DFT results

Q: What does DFT (r2SCAN) give for the 151Eu Mössbauer spectrum of Rb2EuP4O12 (space group I-4)?
A: The isomer shift at Eu nuclei (EuF3 standard) is -15.1 mm/s, the quadrupolar coupling constant at the Eu nucleus is -3.10 mm/s, the electric field gradient Vzz at Eu is -2.47 ×10²¹ V/m² and the EFG asymmetry parameter η at the Eu site is 0.00.

Task: estimate the DFT (r2SCAN) result for Ca2LaCu6 (space group P6/mmm).
Answer: Im ε_inter at ħω = 3 eV 8.4 and Im ε_inter at ħω = 5 eV 3.7

Task: estimate the DFT (r2SCAN) result for CaN2 (space group I4/mmm).
Answer: CIELAB lightness L* 78, CIELAB a* 10, b* value -4 and metric chroma C*ab 11

Q: What does DFT (r2SCAN) give for Ca3AgAl3Si2 (space group P-62m)?
A: The λ_dip (reflectance) is 700 nm and the dip reflectivity R_dip is 49 %.

Task: estimate the DFT (r2SCAN) result for TiPTe (space group Immm).
Answer: mean Bader basin volume V_Bader of Ti 10.2 Å³, mean Bader basin volume V_Bader of P 21.5 Å³ and mean Bader basin volume V_Bader of Te 29.1 Å³

Q: What does r²SCAN+U give for Ca2Mn2Si3O12 (space group I4_1/acd)?
A: The electric field gradient Vzz at Ca is -3.13 ×10²¹ V/m², the EFG asymmetry parameter η at the Ca site is 0.16, the size of the Ca NMR quadrupolar coupling CQ is 3.09 MHz, the highest Ca NQR frequency is 0.661 MHz, the electric field gradient Vzz at Mn is 3.56 ×10²¹ V/m² and the EFG asymmetry parameter η at the Mn site is 0.41.

Task: estimate the r²SCAN shifted to the HSE06 gap result for In2SnS4 (space group Cmcm).
Answer: calculated onset energy in excess of the band gap Eg 0.94 eV, direct absorption edge (α = 10 μm⁻¹) 1.91 eV, absorption coefficient at 589 nm from direct transitions 17 per μm and ideal solar cell efficiency for a 0.5 μm thick absorber with direct absorption only 9.1 %

Task: estimate the r²SCAN+rVV10 result for Ag2MgP2S6 (space group C2/c).
Answer: nearest-neighbour P–S distance 2.03 Å, nearest-neighbour Ag–S distance 2.47 Å and nearest-neighbour Mg–S distance 2.58 Å

Q: What does DFT (r2SCAN) give for recoil-free γ-ray resonance absorption by osmium-189 in NaYb2OsO6 (space group Pmn2_1)?
A: The osmium isomer shift δIS (rel. to Ir-189 source) is -0.33 mm/s.

Q: What does r²SCAN shifted to the HSE06 gap give for GdYO3 (space group Pnma)?
A: The static refractive index n(0) is 1.97, the optical dielectric constant is 3.86, the real refractive index (589 nm) is 2.00, the static electronic birefringence is 0.055, the birefringence at 589 nm is 0.058 and the Abbe number Vd is 46.

Q: What does DFT (r2SCAN) give for Sc3Ni2Ir (space group P4/mmm)?
A: The ρλ along the worst axis is 12.3 ×10⁻¹⁶ Ω m².

Task: estimate the DFT (r2SCAN) result for MnRh3As4 (space group Pm).
Answer: single-crystal elastic constant C11 215 GPa, single-crystal elastic constant C12 93.5 GPa, single-crystal elastic constant C13 93.4 GPa, single-crystal elastic constant C22 174 GPa, single-crystal elastic constant C23 70.9 GPa and single-crystal elastic constant C33 180 GPa